tetragonal ordered Zr0.5Ti0.5PtSi (P-4m2) by DFT-PBEsol (remark: doubtful) → static dielectric constant κ 21.9
BaSr3O8 (Pmm2), +3.38% shear strain between [001] and [100] by evGW0@r2SCAN → energy at which optical absorption first reaches 10 per micrometre 7.202 eV, reflectance R at λ = 589 nm 5.266 %, RI at 589 nm 1.596, extinction coefficient k at 589 nm 0.000, RI at 193 nm 1.790, extinction coefficient k at 193 nm 0.124
tetragonal Ge2Mo2Ti (P4/mbm) by TM → D(E) averaged from about 0.2 eV below to about 0.2 eV above EF 0.758 states/eV per atom
tetragonal CoHf4Zr (P4/mmm), +2.4% uniaxial strain along [001] by DFT-PBEsol → D(E) averaged from about 0.2 eV below to about 0.2 eV above EF 1.065 states/eV per atom, energy relative to the unstrained structure 3.061 meV atom⁻¹, uniaxial stress (tension positive) 1.956 GPa
tetragonal Al2Ta2Ti (P4/mbm) by SevenNet-l3i5 (machine-learned potential) → atomic volume 17.1 A^3/atom
orthorhombic NiO4V (Imma), +1.2% biaxial strain in the (001) plane by DFT-r2SCAN → atomic volume 9.9 A^3/atom
EuNi4Sb2 (I4/mcm) by DFT-HSE06 (remark: doubtful: it includes the strain energy of another functional's geometry) → formation energy from the elements -0.44 eV/atom
tetragonal chlorine (Cl) (I4/mmm) by GW (G₀W₀@PBE) (remark: doubtful: the k-mesh, or the interpolation on it, may be too coarse) → D(E) averaged from about 0.2 eV below to about 0.2 eV above EF 0.316 states/eV per atom, average Fermi velocity 15.93 10⁵ m/s
stannite-type CuMn2InSe4 (I-42m), -0.5% uniaxial strain along [110] by r2SCAN+rVV10 → computed E_gap 1.20 eV
Al3InP4S12Se4 (P1) by DFT-PBEsol → atomic volume 23.4 A^3/atom
TiNbNi2Zn2 (P-3m1), -0.75% biaxial strain in the (0001) plane by SevenNet-l3i5 (machine-learned potential) → energy relative to the unstrained structure 1.303 meV atom⁻¹, average of the two in-plane principal stresses (tension taken as positive) -1.963 GPa
orthorhombic gallium tantalate (GaTaO4) (Immm) by DFT-PBEsol → atomic volume 10.9 A^3/atom
FeCoPd4Cu10 (C2/m), on the lattice of FeCoPd4Ni10 by DFT-PBEsol → computed E_gap 0.00 eV
rhombohedral AlLaO6P2 (R-3m), at 5 GPa by DFT-PBEsol → computed E_gap 2.99 eV
rhombohedral Pb7S5Se2 (R-3m), at 6 GPa by SCAN+rVV10 → computed direct band gap 0.251 eV
IrCoSi (P4/nmm) by r2SCAN-L → formation energy from the elements -0.34 eV/atom
trigonal Co3Fe3Pd4 (P3m1) by EAM (force field) → lowest optical phonon frequency at Γ (imaginary shown as negative) 30.16 cm^-1
tetragonal tantalum(IV) sulfide (TaS2) (P42/mnm) by LDA (VWN) → D(E) averaged from about 0.2 eV below to about 0.2 eV above EF 0.464 states/eV per atom
orthorhombic CoFe5MnNi (Immm) by MEAM (force field) (remark: without LO-TO splitting) → highest-frequency Γ mode without LO–TO splitting 293 cm^-1
InAl4PSb4 (I-4), at 1.5 GPa by DFT-PBEsol → computed E_gap 1.12 eV
Cd3Zn5Te8 (R3m), at 6 GPa by DFT-HSE06 → computed E_gap 2.00 eV
TaPtS2Se2 (Cm) by HSE06+D3(BJ) → computed E_gap 0.00 eV
rhombohedral HfLiNaO6Te (R3) by DFT-PBEsol (remark: doubtful) → directionally averaged hole effective mass (harmonic mean) 4.322 m_0
tetragonal Hf2O9SnSr3 (P4/mmm), at 1.5 GPa by DFT-PBEsol → computed E_gap 3.14 eV